Calculated properties

We ran PET-OMat-S (machine-learned potential) on CrIn2TiO6 (P-6m2) and found that its volume is 12.4 Å³/atom.